{"compound": "gallium zinc oxide (amorphous, 1 Ga per 5 Zn)", "system": "Zn atom (neighbours O at 1.94 and 2.13 Å; H at 1.70 Å; nearest metal Zn at 2.43 Å; 1.61 Å from the defect) at an O vacancy with one H 2.4 Å away (charge -1; as H on metal; the missing O was bonded to 4 Zn; the metals nearest to the vacant site are Zn at 1.6 Å, Zn at 1.6 Å, Zn at 1.8 Å, Zn at 2.3 Å and Zn at 3.2 Å)", "method": "LAK ΔSCF on r²SCAN geometries", "remark": "not checked against measurements; a learned potential made the glass; the structure isn't a minimum in HSE06; it may ionize in a larger cell; metals trap two of the electrons, and in HSE06 such forms are almost never as stable as charge +1; without the cell's charged background, about 0.2 eV higher per unit of positive charge", "core-level Zn 2p binding-energy shift (relative to its element's mean in the defect-free film) [eV]": -0.15}
{"compound": "zinc-blende GaAs", "space_group": "F-43m", "system": "O on As's site next to Sn on Ga's site, charge +1, spin 1/2, about C3v symmetry, nucleus: Sn with 3 As at 2.61 Å and 1 O at 2.97 Å, part of the defect and with the most spin", "method": "hybrid DFT (HSE06)", "remark": "this charge is never the stable one", "net spin on the atom (in its Voronoi cell) [electrons]": 0.394, "net s spin on the atom (in its PAW sphere) [electrons]": 0.105, "net p spin on the atom (in its PAW sphere) [electrons]": 0.180, "net d spin on the atom (in its PAW sphere) [electrons]": -0.002, "net f spin on the atom (in its PAW sphere) [electrons]": 0.002}
{"compound": "zinc-blende GaP", "space_group": "F-43m", "system": "Sn on P's site, in its lowest form at each charge", "expt.": "GaP (F-43m): defect level below the conduction band = 0.072 eV (for Sn, donor)", "method": "DD-r²SCAN", "remark": "the spin is unsure; not checked against measurements", "transition level above valence band (+1/0) [eV]": 0.23, "pressure coefficient of the transition level's height above the valence band (+1/0) [meV/GPa]": -6, "pressure coefficient of the transition level's depth below the conduction band (+1/0) [meV/GPa]": -12}
{"compound": "CH3I adsorbed on Si-terminated HfSi(210) (axes b < c < a)", "method": "detailed balance with unit sticking on rev-vdW-DF2", "remark": "this method missed its lab check on binding energies", "log10 of the desorption rate constant in s⁻¹ (200 °C)": 5.3, "log10 of the desorption rate constant in s⁻¹ (300 °C)": 7.0, "log10 of the desorption rate constant in s⁻¹ (400 °C)": 8.1}
{"compound": "zinc-blende InP", "space_group": "F-43m", "system": "vacancy of P next to interstitial H, charge +1, spin 1/2, about Cs symmetry, nucleus: In with 3 P at 2.56 to 2.60 Å, with the most spin", "method": "PBEsol on HSE06 geometries", "remark": "this charge is never the stable one; the isotropic part lacks core polarization", "isotropic ¹¹⁵In hyperfine coupling a [MHz]": 2290, "axial ¹¹⁵In hyperfine coupling b (A∥ = a + 2b) [MHz]": 101}
{"compound": "NH₂/NH-terminated β-Si₃N₄(0001) (6.0 NH₂ nm⁻², 6.0 NH nm⁻²)", "system": "band of the Si-N stretch of NH2 bonded to Si (mixed with the motion of the slab's own bonds; the higher in wavenumber of 2 such; 2 modes per cell) at the reacting site before the step N-H* + N-Hf(NH2)3* → (N)2Hf(NH2)2* + NH3 (earlier: HfCl4 binds at N-H and loses Cl as HCl, then NH3 replaces the grafted group's Cl with NH2, releasing HCl (three times)), lateral cell size 1.5 nm²", "method": "rev-vdW-DF2", "mean length of the stretching bonds [Å]": 1.734}
{"compound": "C diffusion along the coincidence interface of Ir(111) with TiN(001)", "system": "coincidence-site match of 16:11 surface cells, θ = 4.3°, TiN strain 3.6%, 0.3%", "method": "DFT-PBEsol", "remark": "the same calculation in r2SCAN missed its lab check; an idealized interface", "migration barrier of the interstitial C (along [-101]) [eV]": 2.38, "migration barrier of the interstitial C (along [1-21]) [eV]": 2.38}
{"compound": "hexagonal La₂O₃", "space_group": "P3̄m1, no. 164", "system": "Hf substitutional on La neighboring a vacant La site, charge -1, spin 1/2, about C1 symmetry, nucleus: La with 8 O at 2.38 to 2.89 Å, 2.79 Å from the atom with the most spin", "method": "PBEsol on HSE06 geometries", "remark": "this charge is never the stable one; not fully relaxed; the isotropic part lacks core polarization", "isotropic ¹³⁹La hyperfine coupling a [MHz]": -15.1, "axial ¹³⁹La hyperfine coupling b (A∥ = a + 2b) [MHz]": -0.84}
{"compound": "ScAl₂", "space_group": "Fd3̄m, no. 227", "system": "free-standing (111) nanofilm (thickness 1.96 nm), 17-atomic-layer slab, Al-terminated on both sides, unrelaxed spacing of 1.64 Å to the subsurface Sc layer, T = 300 K, transport along [101̄], projected onto atomic spheres", "method": "DFT (r2SCAN)", "share of the ballistic conductance (layer 13 from the top, Al) [%]": 2.5, "share of the ballistic conductance (layer 14 from the top, Sc) [%]": 11.1, "share of the ballistic conductance (layer 15 from the top, Al) [%]": 0.7, "share of the ballistic conductance (layer 16 from the top, Sc) [%]": 10.4, "share of the ballistic conductance (layer 17 from the top, Al) [%]": 3.7}
{"compound": "La₂Si₂O₇ glass", "system": "reaction La-O + H2 → La-H + H-O of one molecule with one La-O bond, breaking one 2.36 Å bond picked so that both TS and product lie low in energy, where the target La has 7 bonds to O and the outgoing O has 3 to La, the breaking one meeting the others at 109° and 110°", "method": "transition-state theory on r²SCAN+rVV10", "remark": "not checked against measurements; a learned potential made the glass; the search is unsure in glasses with a metal; the attacked bond doesn't fully break; no tunnelling or back reaction", "log10 of the rate per bond in s⁻¹ (in equilibrium with the gas at 1 bar, 400 °C)": 4.0, "log10 of the rate per bond in s⁻¹ (in equilibrium with the gas at 1 bar, 900 °C)": 5.2}
{"compound": "F/a-HfO₂ at 6.7 F atoms nm⁻²", "system": "surface O atom (bonded to O and 3 Hf; 4.7 Å below the adsorbate-free surface's top heavy atom; one of 2 alike) beside reacted ClF3 (split into ClF2 (on Hf) and F (on Hf)), adsorbed at an areal density of 0.84/nm²", "method": "r²SCAN ΔSCF on r²SCAN+rVV10 geometries", "remark": "its lab check passed, but had no case like this; one small patch, and a learned potential made the glass; the surface is metastable, as it has a lower form; other products may be lower", "initial-state part of the O 1s shift (relative to the substrate's own line) [eV]": 2.30}
{"compound": "Sr adatom on a free-standing 1H-NbS₂ monolayer containing a single top-layer S vacancy", "method": "RPBE on rev-vdW-DF2 geometries", "remark": "not checked against measurements", "barrier to pass through the sheet from where it lands (from above) [eV]": 4.83, "barrier to pass through the sheet from where it lands (from below) [eV]": 4.93}
{"compound": "the aqueous oxidation of the Ge-H bond of Ge(SiH3)2(OH)-H (a cluster model of SiGe) by HO2⁻", "system": "3 further explicit waters, etchant at 1 mol/L, one-step oxidation", "method": "ωB97M-V/C-PCM//B3LYP-D4", "remark": "this method missed its lab check; probably too high, as this functional overestimates saddles with a long O-O bond; ωB97M-V's barriers for Ge and SiGe are far above those from measured etch rates", "Gibbs energy barrier at 25 °C (largest rise from the reactants or any minimum reached first) [kJ/mol]": 102.9, "log10 of the Eyring rate per bond in s⁻¹ (25 °C, 1 mol/L of etchant)": -5.2}
{"compound": "monoclinic ZrO₂(1̄11) hydroxylated to 4.5 bridged OH groups/nm²", "system": "N atom (in C12H29N3Ta; bonded to C and Ta, and to Zr of the surface) of the adsorbed product of the step O-H* + Ta(NtBu)(NEt2)3 → O-Ta(NtBu)(NEt2)2* + HNEt2, adsorbed at an areal density of 0.75/nm²", "method": "r²SCAN on r²SCAN+rVV10 geometries", "remark": "the product may have lower forms", "Bader charge of N (ground state) [e]": -1.38, "Bader charge of N (with the core hole, counting its charge) [e]": -1.23, "adsorbate's gain of Bader electrons with the core hole (which overstates the charge transfer)": 0.31}
{"compound": "4H-SiC", "space_group": "P63mc", "system": "Mg on Si's site next to interstitial C, 4H polytype, charge +1, spin 1/2, on the quasi-cubic site of Si, about Cs symmetry, nucleus: Si with 4 C at 1.87 to 1.95 Å, 3.04 Å from the atom with the most spin, mean of 2 alike", "method": "hybrid DFT (HSE06)", "remark": "the isotropic part lacks core polarization", "principal ²⁹Si hyperfine value (smallest in size) [MHz]": -9.78, "principal ²⁹Si hyperfine value (middle in size) [MHz]": -10.5, "principal ²⁹Si hyperfine value (largest in size) [MHz]": -16.8}
{"compound": "gallium zinc oxide (amorphous, 2 Ga per 1 Zn)", "system": "O atom (bonded to 4 Zn; to 3 Zn without the defect; 3.58 Å from the defect) at interstitial H (charge +1; as a hydroxyl; nearest metals Ga at 2.4 Å, Zn at 2.5 Å, Zn at 2.6 Å, Ga at 2.7 Å and Ga at 3.0 Å)", "method": "HSE06 on r²SCAN geometries", "remark": "such values missed their lab check; a learned potential made the glass; includes a lasting rearrangement of the glass", "quadrupole coupling C_Q of ¹⁷O [MHz]": 2.53}
{"compound": "short-circuited Mo(110)/ZrO₂(001)/Mo(110) capacitor with a polar Pca2_1 film", "system": "8 cation planes thick, bcc Mo strained to fit the film, abrupt single-domain model, polarization counted from cubic fluorite, with 1/2 O removed for each outermost cation at its top interface, polarized away from the top interface", "method": "LDA on r²SCAN+rVV10 geometries", "remark": "not checked against measurements; includes any change in the interface's reconstruction", "energy change from the stoichiometric interface (relative to O2 at 0 K, uncorrected) [eV per O removed]": 4.73}
{"compound": "P substituting for Ru at the coincidence interface of RuAl(110) with O-terminated α-quartz SiO2(0001)", "system": "one solute atom per 1.26 nm², matched at 10:6 surface cells, rotated by 0°, SiO2 strained by 1.1% and -1%", "method": "RPBE", "remark": "the same calculation in r2SCAN missed its lab check; an idealized interface, with no sites tried inside the SiO2; the partner has distorted; the host has moments that may be an artifact; the interface was relaxed in a higher electronic state; the conductor would break within itself first; the fracture surfaces are metastable; the bare oxygen-rich face may have a lower form", "Rice-Wang change in the work of separation per solute atom (negative if embrittling) (solute on the RuAl fracture surface) [eV]": 0.14}
{"compound": "IrSi", "space_group": "Pnma, no. 62", "system": "Ni substitutional on Ir, chemical-potential range limited by precipitation of the pure elements or by vacancies forming spontaneously, without other compounds as competing phases", "method": "optB86b-vdW on r²SCAN geometries", "remark": "not checked against measurements", "solution energy (Ir-rich, Ni from bulk Ni) [eV]": 0.01, "solution energy (Si-rich, Ni from bulk Ni) [eV]": -1.28}
{"compound": "W diffusion along the Σ7 (21-30)[0001] symmetric tilt grain boundary in hcp Ru", "method": "DFT-PBEsol", "remark": "the same calculation in r2SCAN missed its lab check; may depend on the cell's width", "activation energy in the easiest direction minus the bulk's [eV]": -2.67, "activation energy in the easiest direction minus the bulk's, plus the segregation energy [eV]": -3.06}
{"compound": "Al(CH₃)₂Cl* → Al(CH₃)Cl* + CH₃* on CH₃-precovered (7.5 nm⁻²) Al/Ni-terminated NiAl(110)", "system": "simulation cell of 0.94 nm² in the surface plane", "method": "harmonic transition-state theory on rev-vdW-DF2", "remark": "this method missed its lab check on clean surfaces' barriers; an adsorbed state may be short-lived; the layer has a lower arrangement that the search missed; the barrier may be far too high, as the path may not begin at the reactant's lowest pose; the saddle has no imaginary mode on a rigid slab; the layer rearranges into a higher form than its reference, and a lower one may exist; may be too fast, as any rise to the separated fragments isn't counted", "log10 of the forward rate constant in s⁻¹ (200 °C)": -1.8, "log10 of the forward rate constant in s⁻¹ (300 °C)": 0.2, "log10 of the forward rate constant in s⁻¹ (400 °C)": 1.6}
{"compound": "amorphous 3:1:1 indium-gallium-zinc oxide", "system": "O atom (bonded to 3 In and 1 Zn at 1.99 to 2.21 Å), quenched sample no. 7, free of defects", "method": "r²SCAN with semicore states", "remark": "such values missed their lab check; a learned potential made the glass", "quadrupole coupling C_Q of ¹⁷O [MHz]": -1.67}
{"compound": "amorphous hydrogenated silicon carbonitride (a-SiCN:H) containing 21 at.% hydrogen (Si₄₆N₃₂C₂₆H₂₈ model)", "system": "reaction Si-H + HCl → Si-Cl + H2 of one molecule with one Si-H bond, at one 1.49 Å bond picked for a low transition state and for a low product, with the attacked Si bonded to 1 H, 2 N and 1 C, and the leaving H to 1 Si, at the transition state", "method": "r²SCAN+rVV10", "remark": "the glass is a bond-switching model", "imaginary wavenumber with the rest of the glass held still [cm-1]": 557, "distance from the attacked Si to the leaving H [Å]": 1.71, "distance from the attacked Si to the molecule's Cl [Å]": 2.74, "distance from the molecule's Cl to the transferred H [Å]": 1.75, "distance from the leaving H to the transferred H [Å]": 0.89}
{"compound": "gallium zinc oxide (amorphous, 1 Ga per 1 Zn)", "system": "O atom (bonded to 1 Ga and 3 Zn; 3.76 Å from the defect) at interstitial H (charge +1; as a hydroxyl; nearest metals Zn at 2.3 Å, Ga at 2.3 Å, Zn at 2.4 Å, Ga at 2.6 Å and Ga at 2.6 Å)", "method": "HSE06 on r²SCAN geometries", "remark": "such values missed their lab check; a learned potential made the glass", "quadrupole coupling C_Q of ¹⁷O [MHz]": 2.07}
{"compound": "amorphous Ga-Zn oxide (Ga:Zn = 5:1)", "system": "Ga atom (with a share of the trapped electrons; neighbours O at 1.86, 1.97 and 1.98 Å; nearest metal Ga at 2.51 Å; 1.26 Å from the defect) at an O vacancy (charge 0; the missing O was bonded to 3 Ga; nearest metals Ga at 1.3 Å, Ga at 1.4 Å, Ga at 3.0 Å, Ga at 3.2 Å and Ga at 3.5 Å)", "method": "HSE06 ΔSCF on r²SCAN geometries", "remark": "not checked against measurements; a learned potential made the glass; includes a lasting rearrangement of the glass", "core-level Ga 2p binding-energy shift (relative to its element's mean in the defect-free film) [eV]": -0.19}
{"compound": "GaN", "system": "Ca substitutional on Ga neighboring a Sc substitutional on Ga, charge +1, spin 1, about Cs symmetry, nucleus: N with 3 Ga at 1.96 to 1.99 Å and 1 Ca at 2.25 Å, with the most spin, mean of 2 alike", "method": "hybrid DFT (HSE06)", "net p spin on the atom (in its PAW sphere) [electrons]": 0.496}
{"compound": "amorphous In-Ga oxide (In:Ga = 1:2)", "system": "O atom (bonded to 2 In and 2 Ga; 2.73 Å from the defect) at an O vacancy (charge +2; the missing O was bonded to 2 In and 1 Ga; nearest metals In at 2.2 Å, In at 2.3 Å, Ga at 2.8 Å, Ga at 3.3 Å and Ga at 3.5 Å)", "method": "LAK on r²SCAN geometries", "remark": "such values missed their lab check; a learned potential made the glass; includes a lasting rearrangement of the glass; the sign means little, as η is near 1", "quadrupole coupling C_Q of ¹⁷O [MHz]": 3.87}
{"compound": "water molecule added to amorphous indium–zinc oxide (In:Zn = 2:1), either intact or as two hydroxyl groups", "method": "DFT (r2SCAN)", "remark": "a learned potential made the glass; not checked against measurements, and a related check on crystals missed", "standard deviation over sites beside voids of the energy as two hydroxyls less that as the whole molecule [eV]": 0.37}
{"compound": "Cu", "space_group": "Fm3̄m, no. 225", "system": "decohesion at a (100) layer of yttrium atoms substituting for copper, 1 Y per 4 primitive in-plane unit cells (planar density 3.92 × 10¹⁴ cm⁻²), electrically neutral cell, fracture plane between layers initially 1.79 Å apart", "method": "DFT (r2SCAN)", "remark": "this method missed its lab check", "change in the relaxed work of separation per Y atom (its segregation energy from the crystal to the new surface, negative if it embrittles) [eV]": -2.05, "relative change in the relaxed work of separation (from the pure crystal's) [%]": -36.9}
{"compound": "amorphous 2:3:1 indium-gallium-zinc oxide", "system": "In atom (bonded to 4 O; 2.88 Å from the defect) at interstitial H (charge -1; as H on metal; nearest metals Ga at 1.5 Å, Ga at 2.5 Å, Ga at 2.7 Å, In at 2.9 Å and In at 3.2 Å)", "method": "HSE06 on r²SCAN geometries", "remark": "such values missed their lab check, which had only other elements; a learned potential made the glass; usually not the lowest form at this charge", "quadrupole coupling C_Q of ¹¹⁵In [MHz]": 298}
{"compound": "[VO₂(C₂H₅NO₂)₂(H₂O)]+ in aqueous media", "system": "trigonal bipyramidal, singlet, ligand bound by 2 carboxyl O, protonated at amine N ×2; ligand, in any protonation state: glycinate", "method": "ωB97M-V/SMD//B3LYP-D4 with no outer waters", "lowest Wiberg bond order from V to the ligand's carboxyl O": 0.40, "highest Wiberg bond order from V to the ligand's carboxyl O": 0.44, "lowest Wiberg bond order from V to oxo": 1.85, "highest Wiberg bond order from V to oxo": 1.86, "Wiberg bond order from V to water": 0.30}
{"compound": "reaction Mo((CH3)3CN)2(N(CH3)2)2* → Mo((CH3)3CN)2(N(CH3)2)* + N(CH3)2* on Si-terminated Mo3Si(110)", "method": "harmonic transition-state theory on RPBE//rev-vdW-DF2", "remark": "the barrier may be far too high, as the path may not begin at the reactant's lowest pose; the reactant is unbound in this method, so this means little", "log10 of the forward rate constant in s⁻¹ (200 °C)": 8.8, "log10 of the forward rate constant in s⁻¹ (300 °C)": 9.6, "log10 of the forward rate constant in s⁻¹ (400 °C)": 10.1}